- aqueous cleavage of the Hf-N bond of Hf(NH2)3-NHHf(NH2)3 (a cluster model of a nitrogen-rich nitride of Hf) by HF with H3O⁺, with 3 extra waters treated explicitly, 1 mol L⁻¹ preassembled etchant, metal first coordinates the incoming group: PBE0-D3(BJ)/SMD//B3LYP-D4 (remark: this method missed its lab check; the change with temperature is unreliable; the metal has fewer neighbors than in many solids, so may react far more easily than its film; the metal may hold too few waters; ωB97M-V's barriers on metals are below measured ones; forms with a further bridge, which can be much lower, were left out) log10 of the Eyring rate constant per bond (s⁻¹) at 80 °C and 1 M preassociated etchant 6.8
- low-density non-crystalline InGaZnO₄ (mass density 4.75 g/cm³), In atom (bonded to 5 O at 2.07 to 2.37 Å), no defects, quench #5: r²SCAN with semicore states (remark: such values missed their lab check, which had only other elements; a learned potential made the glass) quadrupole coupling constant C_Q of ¹¹⁵In 281 MHz
- OH-terminated amorphous Al₂O₃ (7.2 OH nm⁻²), tetrakis(dimethylamido)titanium adsorbed, A = 1.11 nm², P = 10 Pa: transition-state theory on rev-vdW-DF2//r²SCAN+rVV10 (remark: not checked against measurements; one patch of a glass that a learned potential made; the slab has a lower form) log10 of the equilibrium fractional coverage by the intact molecule at 250 °C, ignoring reactions -6.8
- wurtzite GaN with La on 8.33% of the cation sites, (0001) film at +3% biaxial strain, one quasi-random Ga44La4N48 cell: DFT (PBEsol) (remark: the same calculation in r2SCAN+rVV10 missed its lab check) ordinary component of the high-frequency dielectric tensor, E ⊥ c 6.67, εzz^∞ (z ∥ c) 6.62
- Rh (rhodium) (space group Fm3̄m), step running along the [011] direction on the (100) facet, one atomic layer in height, derived from (11 1̄ 1) without reconstruction, steps separated by terraces of width 14.7 Å: RPBE on rescaled PBEsol geometries (remark: such dipoles came out smaller than the few measured ones) step-induced dipole moment μ per edge repeat (μ > 0 lowers the work function) 0.098 D
- a shorted capacitor of polar (Pca21) Hf0.5Zr0.5O2 (001) between Mo(110) electrodes, 8 cation planes thick, ordered alloy, bcc Mo strained to fit the film, abrupt single-domain model, polarization counted from cubic fluorite, with Al in place of all the outermost cations and 1/2 O removed for each outermost cation at its top interface: r²SCAN+rVV10 (remark: not checked against measurements) interface-averaged electron Schottky barrier in the up-polarized state minus that in the down-polarized state -0.83 eV, Eup − E_down per unit area -0.37 J/m^2, top-contact voltage for zero energy difference between opposite polarizations, to linear order 0.43 V
- neutral Ge atom interacting with a neutral Zr atom in vacuum, lowest-energy state found, classical scattering from the repulsive branch, as a function of c.m. collision energy: scalar-relativistic CCSD(T) (remark: not checked against measurements; less sure, as one determinant describes the pair poorly) momentum-transfer cross section at 100 eV 4.41 Å², momentum-transfer cross section at 300 eV 2.70 Å², momentum-transfer cross section at 1000 eV 1.45 Å², momentum-transfer cross section at 3000 eV 0.775 Å²
- Pt (space group Fm-3m), in shear on (110) along [001], other stresses relaxed: DFT (PBEsol) (remark: sensitive to the electronic smearing; past the first instability in r2SCAN) true shear stress at a shear strain of 7% 4.78 GPa, true shear stress at a shear strain of 10.5% 6.48 GPa, true shear stress at a shear strain of 14% 7.61 GPa, true shear stress at a shear strain of 15.8% 7.88 GPa, true shear stress at a shear strain of 17.5% 7.99 GPa, true shear stress at a shear strain of 21% 7.70 GPa
- Ir adatom on free-standing 1H-MoSe₂ monolayer with a MoSe_3 vacancy cut from the upper face, one Mo removed with three of its Se neighbours, TS for passing through the sheet: r²SCAN+rVV10 (remark: the top is a crossing of two electronic states) sheet deformation energy 1.37 eV
- P-doped silica glass (PSG, atomic P/Si = 1/8, Si₃₂P₄O₇₄ supercell), reaction P-O + NH3 → P-NH2 + H-O of one molecule with one P-O bond, single representative site, bond length 1.57 Å, bond angle 134° at the leaving O, nearest neighbors 4 O for the attacked P and 1 P and 1 Si for the leaving O: PBE0-D3(BJ) on r²SCAN+rVV10 geometries (remark: the same calculation in r2SCAN+rVV10 missed its lab check on reaction energies; the glass is a bond-switching model; other bonds change too) overall reaction energy from the free gas molecule and guest-free glass to the product (negative if downhill) 0.25 eV
- intermediate of the gas-phase ligand exchange Ni(CH2CHCH2)Cp + AlH(CH3)2 → NiHCp + Al(CH2CHCH2)(CH3)2, 2S+1 = 1, both reactant-side and product-side bonds present: PBE0-D3(BJ)//ωB97X-D3(BJ) (remark: not checked against measurements) 298 K enthalpy referenced to the isolated reactants -89.3 kJ mol⁻¹
- neutral Be atom interacting with a neutral Cd atom in vacuum, zero of energy at infinitely separated atoms, lowest electronic state obtained: scalar-relativistic r²SCAN (remark: not checked against measurements) E_int at R = 0.9 Å 59.85 eV, E_int at R = 1 Å 38.67 eV, E_int at R = 1.1 Å 25.81 eV, E_int at R = 1.2 Å 17.67 eV, E_int at R = 1.3 Å 12.31 eV, E_int at R = 1.4 Å 8.656 eV
- SiN(CH₃)₂* + H* → HN(CH₃)₂* + Si* on the Si-terminated PtSi(011) surface (b < a < c): rev-vdW-DF2 (remark: this method missed its lab check; the saddle is only one stage's, and another may be higher; DFT didn't follow the whole path) ETS − EIS, with the reactants adsorbed separately as the initial state 1.57 eV
- OSG (SiCOH) with one methyl group per three Si atoms (modeled as Si₃₀C₁₀O₅₅H₃₀), one Xe atom, transition-state structure in one cell's limiting constriction, whose centre lies 1.5 Å from the nearest atom of the undistorted network, shortest contact 2.81 Å from guest Xe to host H: r²SCAN+rVV10 (remark: the glass is a bond-switching model) Bader charge on Xe 0.05 e, maximum displacement d_max of any glass atom 2.55 Å, deformation energy of the glass 0.93 eV
- amorphous 3:1:2 indium-gallium-zinc oxide, 36 In atoms, no defects, quench #7: r2SCAN meta-GGA (remark: not checked against measurements; a learned potential made the glass) mean In 1s core-level binding-energy shift in the initial-state approximation for the 13 sites bonded to 5 O, with respect to the mean of all In sites 0.18 eV, mean In 1s core-level binding-energy shift in the initial-state approximation for the 22 sites bonded to 6 O, with respect to the mean of all In sites -0.12 eV
- loss of Cl⁺ from gas-phase NbF₂Cl₃⁺ leaving neutral NbF₂Cl₂: ωB97M-V//ωB97X-D3(BJ) (remark: not checked against measurements) dissociation energy D_0 5.43 eV
- CH₃NH₂ on the (0001) surface of ruthenium: r²SCAN+rVV10//rev-vdW-DF2 (remark: the same calculation in rev-vdW-DF2 missed its lab check on binding energies) adsorption Gibbs free energy ΔG_ads(T, p) at T = 200 °C and p = 10 Pa, harmonic approximation -0.27 eV, adsorption Gibbs free energy ΔG_ads(T, p) at T = 300 °C and p = 10 Pa, harmonic approximation -0.03 eV, adsorption Gibbs free energy ΔG_ads(T, p) at T = 400 °C and p = 10 Pa, harmonic approximation 0.21 eV
- amorphous Ta2O5 with 4.7 OH per nm², reaction O-H* + RuCp2 → O-Ru(C5H5)* + CpH (RuCp2 = bis(cyclopentadienyl)ruthenium), 1.27 nm² cell, gas at 10 Pa: transition-state theory on ωB97M-V//r²SCAN+rVV10 (remark: r2SCAN+rVV10 missed its lab check on sticking probabilities; one patch of a glass that a learned potential made; the slab has a lower form) activation energy for reaction out of the adsorbed state from the Arrhenius equation at 250 °C 1.57 eV, log10 of the forward rate constant from the adsorbed state (s⁻¹) at 250 °C -3.0, common logarithm of the rate coefficient for the reverse process (per second) at 250 °C 9.3, log10 of the reaction probability at 250 °C -11.9
- InAl₇N₈ (space group Cm), interstitial Cl, ordered alloy: r2SCAN meta-GGA (remark: the spin is unsure; a lower state may be missing) number of unpaired electrons in the +1 charge state 0.0, number of unpaired electrons in the 0 charge state 1, number of unpaired electrons in the -1 charge state 0.0, Cl local moment for q = 0 (PAW sphere) 0.15 Bohr magnetons
- OH-terminated amorphous HfO₂ (6.7 OH nm⁻²), reaction O-H* + Ru(EtCp)(NC4H4) → O-Ru(NC4H4)* + EtCpH (Ru(EtCp)(NC4H4) = (ethylcyclopentadienyl)(pyrrolyl)ruthenium), surface cell area 1.19 nm²: optB88-vdW//r²SCAN+rVV10 (remark: not checked against measurements; one patch of a glass that a learned potential made) reaction energy from the separated reactants to the adsorbed products -0.56 eV, reaction energy from the separated reactants to the separated products 0.74 eV, E_des of the gaseous product 1.30 eV
- oxidative attack of H₂O₂ on the Si–Ge bond of the Si(GeH₃)₂F–GeH₃ cluster model of SiGe in water, 3 more waters included explicitly, 1 mol dm⁻³ etchant, oxidation proceeds stepwise: ωB97M-V/C-PCM//B3LYP-D4 (remark: this method missed its lab check; the change with temperature is unreliable; ωB97M-V's barriers for Ge and SiGe are far above those from measured etch rates) log10 of the pseudo-first-order Eyring rate constant per bond in s⁻¹ at 80 °C and 1 mol/L etchant -1.2
- amorphous 3:2:1 indium-gallium-zinc oxide, Zn atom (neighbours O at 1.86, 1.93 and 1.95 Å; nearest metal Ga at 2.91 Å; 2.83 Å from the defect) at an O vacancy (charge +2; the missing O was bonded to 2 In and 1 Zn; nearest metals In at 2.3 Å, In at 2.6 Å, Zn at 2.8 Å, Ga at 2.9 Å and Ga at 3.4 Å): LAK ΔSCF on r²SCAN geometries (remark: not checked against measurements; a learned potential made the glass; without the cell's charged background, about 0.2 eV higher per unit of positive charge) zinc 2p core-level binding energy minus its mean value in the film without defects 0.23 eV
- Co single atom on pristine 1T-phase PtSe₂ monolayer, free-standing: RPBE on r²SCAN+rVV10 geometries (remark: the same calculation in r2SCAN+rVV10 missed its lab check) depth of the deepest binding site below the free-atom energy (positive if bound) 1.83 eV, energy at the penetration transition state, referenced to the free atom -0.81 eV
- neutral Ti atom interacting with a neutral Sn atom in vacuum, zero of energy at infinitely separated atoms, lowest electronic state obtained: scalar-relativistic MP2 (remark: not checked against measurements; less sure, as one determinant describes the pair poorly) E_int at R = 2.2 Å 0.269 eV